{"formula": "platinum", "sg": "Fm-3m", "case": "ledge along [010] on the (100)-oriented surface, non-reconstructed (701) vicinal slab, 1 ML step height, 13.7 Å terrace width", "xc": "r2SCAN+rVV10 on rescaled PBEsol geometries", "remark": "rough, as it depends on the slab's thickness; such dipoles came out smaller than the few measured ones", "electric dipole moment of one repeat length of step (positive for work function change ΔΦ < 0) [D]": 0.201}
{"formula": "nickel", "sg": "Fm-3m", "case": "{100}-microfaceted close-packed step (A step) on the (111) surface, non-reconstructed (335) vicinal slab, 1 ML step height, 7.8 Å terrace width", "xc": "DFT (PBEsol)", "remark": "such dipoles came out smaller than the few measured ones", "electric dipole moment of one repeat length of step (positive for work function change ΔΦ < 0) [D]": 0.129}